Computed values

- caesium dihydrogen phosphate (CsH₂PO₄) in P2₁, -2.4% biaxial strain in the (001) plane: r2SCAN meta-GGA strain energy 3.544 meV per atom, average in-plane normal stress (+ tensile, − compressive) -1.694 GPa
- orthorhombic magnesium silicon nitride, +1.2% biaxial strain in the (010) plane: PET-OMat-S (machine-learned potential) strain energy 2.808 meV per atom, average in-plane normal stress (+ tensile, − compressive) 3.469 GPa
- ordered Mg₀.₂Cd₀.₈Te in Imm2, +2.4% biaxial strain in the (010) plane: DFT (PBE) (remark: doubtful) strain energy 7.093 meV per atom
- GeSi3O8 in Pmmm, +0.8% biaxial strain in the (001) plane: rigid-ion Morse (force field) strain energy 2.291 meV per atom, average in-plane normal stress (+ tensile, − compressive) 5.240 GPa
- Ti₃C₂Ge MAX phase, +2.4% biaxial strain in the (0001) plane, other dimensions held: PET-OMAD-S (machine-learned potential) strain energy 17.44 meV per atom, average in-plane normal stress (+ tensile, − compressive) 9.237 GPa
- cubic NbSrO₃, +0.8% uniaxial strain along [111]: DFT (PBEsol) strain energy 0.368 meV per atom, uniaxial stress (+ tensile, − compressive) 1.267 GPa
- Zn₃AuMn₄ in P4/mmm, -1% uniaxial strain along [100]: MACE-MPA-0 (machine-learned potential) strain energy -0.033 meV per atom, uniaxial stress (+ tensile, − compressive) 0.094 GPa
- BiSnSbTe₄, two-dimensional structure, +2% biaxial strain in its plane: DFT (PBEsol) strain energy 5.510 meV per atom, mean normal membrane stress (tension positive) 1.840 N/m
- ordered Hf₀.₅Zr₀.₅O₂ in Cmmm, +1.5% biaxial strain in the (001) plane: DFT (PBE) strain energy 5.793 meV per atom, average in-plane normal stress (+ tensile, − compressive) 4.827 GPa
- alpha-anhydrous magnesium chloride, +3% biaxial strain in the (0001) plane: PBEsol+D3(BJ) strain energy 8.595 meV per atom, average in-plane normal stress (+ tensile, − compressive) 2.367 GPa
- ordered MoS₁.₅Se₀.₅, two-dimensional structure, -1.2% biaxial strain in its plane: GFN1-xTB (tight binding) strain energy 3.008 meV per atom, mean normal membrane stress (tension positive) -1.308 N/m
- ordered Ga₀.₅Al₁.₅O₃ in R3, +2% uniaxial strain along [11-20], other dimensions held: DFT (PBEsol) strain energy 4.483 meV per atom, uniaxial stress (+ tensile, − compressive) 8.497 GPa
- InAl₂N₃ in P3̄m1, +2% biaxial strain in the (0001) plane: DFT (PBE) strain energy 12.49 meV per atom, average in-plane normal stress (+ tensile, − compressive) 9.888 GPa
- ordered W₀.₅Mo₀.₅S₂ in R3m, -1.5% uniaxial strain along [1-100]: GFN1-xTB (tight binding) (remark: doubtful: it relaxed to a cell whose proportions differ from the given one's by over 8%) strain energy 2.145 meV per atom, uniaxial stress (+ tensile, − compressive) -2.673 GPa
- ordered Sn₀.₂₅Si₀.₂₅Ge₀.₅ in R3m, +2.4% uniaxial strain along [0001]: GFN1-xTB (tight binding) strain energy 4.483 meV per atom, uniaxial stress (+ tensile, − compressive) 2.220 GPa
- W₂CdZnO₆ in R32, -4.5% biaxial strain in the (0001) plane, other dimensions held: DFT (PBEsol) (remark: doubtful) strain energy 92.52 meV per atom
- ScGa₃O₆ in Cm, -2.4% biaxial strain in the (001) plane: GFN1-xTB (tight binding) strain energy 9.452 meV per atom, average in-plane normal stress (+ tensile, − compressive) -5.968 GPa
- VNb₂Ti₃N₆ in Amm2, -1.5% biaxial strain in the (001) plane: PET-OMat-S (machine-learned potential) strain energy 8.114 meV per atom, average in-plane normal stress (+ tensile, − compressive) -8.972 GPa
- TaScCl₈ in P2, +2% biaxial strain in the (001) plane, other dimensions held: HSE06 hybrid DFT (remark: doubtful: it includes the strain energy of another functional's geometry) strain energy -5.143 meV per atom
- In2AlN3 in Cmc21, -1% uniaxial strain along [010]: RPBE strain energy 0.803 meV per atom, uniaxial stress (+ tensile, − compressive) -1.791 GPa
- Ge4S2SeTe in Pm, +2% biaxial strain in the (001) plane: rev-vdW-DF2 strain energy 4.592 meV per atom, average in-plane normal stress (+ tensile, − compressive) 1.489 GPa
- indium(II) telluride (InTe) in P6₃/mmc, -3.6% biaxial strain in the (0001) plane: r²SCAN+D3(BJ) strain energy 22.18 meV per atom, average in-plane normal stress (+ tensile, − compressive) -2.815 GPa
- NiPdSi₂ in Pmn2₁, -3.6% biaxial strain in the (010) plane: PET-OMAD-S (machine-learned potential) strain energy 23.28 meV per atom, average in-plane normal stress (+ tensile, − compressive) -8.227 GPa
- K2TaNbO6 in R3m, +0.75% biaxial strain in the (0001) plane: DFT (PBE) strain energy 1.086 meV per atom, average in-plane normal stress (+ tensile, − compressive) 2.019 GPa